First-principles data

crystal; space group; case; method; remark; result
SiC; #216; Ti substituting for Si at the (111) coherent twin boundary, rotation-type twin, total supercell charge 0; PBEsol on r2SCAN geometries; not checked against measurements; "E_seg at the site nearest the fault plane, negative for binding 0.024 eV; segregation energy at the lowest-energy site near the fault (negative = bound) -0.051 eV"
gaseous GaCl2(OMe); -; name: dichloro(methoxo)gallium; ωB97X-D3(BJ); -; "q_Hirshfeld(Ga) 0.59 e; least positive Hirshfeld charge at a single Cl center -0.19 e; Hirshfeld charge of the most positive chlorine atom -0.18 e; Hirshfeld partial charge on the methoxido ligand -0.22 e"
CoSi₂(111) (bare, Si-Co-Si termination); -; O atom (bonded to 2 Si and Co of the surface) of reacted O3 (split into 2 × O (on Si) and O (on Co and Si)), surface concentration Γ = 0.91 nm⁻²; RPBE ΔSCF on r2SCAN+rVV10 geometries; "its lab check passed, but had no case like this; other products may be lower"; BE(O 1s) relative to the Fermi edge with single-line experimental calibration 531.30 eV
monoclinic HfO₂; -; W_Hf, energetically preferred configuration in each charge state; r2SCAN meta-GGA; not checked against measurements; "relaxation volume for q = +1, E_F at the VBM -4.6 Å3; relaxation volume ΔV_rel of the +1 charge state, Fermi energy at the conduction band edge -3.7 Å3"
ZrO₂; #29; Rh_Zr; r2SCAN with HSE06 band edges; -; "ZPL of the conduction-band-to-defect transition (initial charge state 0) 3.39 eV; relaxation energy for electron capture in charge state 0 0.83 eV; average phonon energy for electron capture in charge state 0 69 meV; lower limit on the Huang–Rhys factor for electron capture by a center of charge 0 12.1; classical barrier for nonradiative electron capture in the 0 charge state 1.96 eV; free-to-bound emission linewidth at 300 K (electron capture in charge state 0) 0.61 eV"
InGaZnO₄ in the amorphous state; -; "In atom (bonded to 5 O; to 6 O without the defect; 2.19 Å from the defect) at an O vacancy (charge +2; the missing O was bonded to 3 In and 1 Zn; nearest metals Zn at 1.7 Å, In at 2.2 Å, In at 2.3 Å, Ga at 3.1 Å and Ga at 3.3 Å)"; r2SCAN meta-GGA; "such values missed their lab check, which had only other elements; a learned potential made the glass; includes a lasting rearrangement of the glass; the sign means little, as η is near 1"; "¹¹⁵In NMR quadrupolar coupling parameter C_Q 228 MHz; EFG asymmetry parameter η 0.99"
amorphous multicomponent oxide with In, Ga and Zn cations in a mole ratio of 1:2:1; -; "Ga atom (with a share of the trapped electrons; neighbours O at 1.85, 1.88 and 1.95 Å; nearest metal In at 2.53 Å; 1.6 Å from the defect) at an O vacancy holding one H (charge -1; as H on metal; the missing O was bonded to 1 In, 2 Ga and 1 Zn; nearest metals Ga at 1.6 Å, In at 1.8 Å, Ga at 2.1 Å, Zn at 2.6 Å and Zn at 3.6 Å)"; LAK on r2SCAN geometries; "such values missed their lab check; a learned potential made the glass; metals trap two of the electrons, and in HSE06 such forms are almost never as stable as charge +1; the sign means little, as η is near 1"; "quadrupole interaction constant C_Q of the ⁷¹Ga nucleus -24.8 MHz; EFG asymmetry parameter η 0.96"
Al replacing one Ni atom in the topmost atomic layer of the Ni-terminated (100) surface of δ-Ni₂Si; -; crystal axes b, a, c in order of increasing length; BEEF-vdW on rescaled rev-vdW-DF2 geometries; "the same calculation in rev-vdW-DF2 missed its lab check on pure metals; the clean slab may be magnetic"; formation energy of substitutional Al on the Ni site, referenced to solid Al and ferromagnetic solid Ni -0.19 eV